First-principles data

Q: What does r2SCAN+rVV10 with HSE06 band edges give for Pt(001) on Bi2O3(010) (bismite structure)?
A: The n-type Schottky barrier height is 1.50 eV.

Task: estimate the r2SCAN+rVV10 with HSE06 band edges result for the As(0001)/ML MoSSe (S side down) contact (remark: this method failed a lab check: a barrier's change between two contacts, against spectra).
Answer: n-type Schottky barrier height 0.201 eV and p-type Schottky barrier height 1.747 eV

Q: What does r2SCAN+rVV10 with HSE06 band edges give for the Cr(110)–Li₂SiO₃(100) interface?
A: The n-type Schottky barrier height is 2.48 eV.

Task: estimate the r2SCAN with HSE06 band edges result for the IrGe/diamond(111) interface (remark: this method failed its lab check).
Answer: n-type Schottky barrier height 4.68 eV and p-type Schottky barrier height 0.61 eV

Task: estimate the r2SCAN with HSE06 band edges result for ErAu on α-Ga2O3(0001) (remark: this method failed its lab check; 4f levels left out).
Answer: n-type Schottky barrier height 0.26 eV and p-type Schottky barrier height 4.36 eV

Q: What does r2SCAN with HSE06 band edges give for the ReSi/Si(110) interface, with Pt segregated at the interface (remark: this method failed its lab check)?
A: The n-type Schottky barrier height is 0.71 eV and the p-type Schottky barrier height is 0.41 eV.

Task: estimate the r2SCAN+rVV10 with HSE06 band edges result for monoclinic Ta₂O₅(100) contacted by CsCl-type TbMg(111) (remark: this method failed a lab check: a barrier's change between two metals on one substrate; 4f levels left out).
Answer: n-type Schottky barrier height 0.33 eV and p-type Schottky barrier height 4.36 eV

Q: What does r2SCAN with HSE06 band edges give for the VAu₂/AlGaAs₂(110) interface (remark: this method failed its lab check)?
A: The n-type Schottky barrier height is 1.01 eV and the p-type Schottky barrier height is 0.73 eV.

Q: What does r2SCAN with HSE06 band edges give for the Mg₂Er/6H-SiC(0001̄) interface (remark: this method failed its lab check; 4f levels left out)?
A: The n-type Schottky barrier height is 1.30 eV and the p-type Schottky barrier height is 1.61 eV.

Task: estimate the r2SCAN with HSE06 band edges result for NbAu2 on ZnO(0001) (remark: this method failed its lab check).
Answer: n-type Schottky barrier height -0.61 eV and p-type Schottky barrier height 3.11 eV

Q: What does r2SCAN+rVV10 with HSE06 band edges give for the Al(001)–BeAl₂O₄(101) interface?
A: The n-type Schottky barrier height is 3.68 eV.

Q: What does r2SCAN+rVV10 with HSE06 band edges give for monoclinic YTaO₄(001) contacted by body-centered cubic K(100) (remark: this method failed a lab check: a barrier's change between two metals on one substrate)?
A: The n-type Schottky barrier height is 0.33 eV and the p-type Schottky barrier height is 5.31 eV.

Task: estimate the r2SCAN+rVV10 with HSE06 band edges result for rhombohedral RbLuSe₂(0001) contacted by AlB2-type YbSi₂(112̄0) (remark: this method failed a lab check: a barrier's change between two metals on one substrate).
Answer: n-type Schottky barrier height 2.64 eV and p-type Schottky barrier height 0.02 eV

Task: estimate the r2SCAN with HSE06 band edges result for the Zr₅Si₃/Si(110) interface, with As segregated at the interface (remark: this method failed its lab check).
Answer: n-type Schottky barrier height 0.32 eV and p-type Schottky barrier height 0.80 eV

Q: What does hybrid DFT (HSE06) give for Te in place of Si at the interface of MoSi2(110) on Si(001) (1.12×10¹⁴ per cm²) (remark: an idealized interface; the same calculation in r2SCAN failed its lab check)?
A: The n-type SBH is 0.35 eV and the Φ_Bp is 0.80 eV.

Q: What does r2SCAN with HSE06 band edges give for the HfGe/4H-SiC(0001) interface (remark: this method failed its lab check)?
A: The n-type Schottky barrier height is 1.11 eV and the p-type Schottky barrier height is 2.02 eV.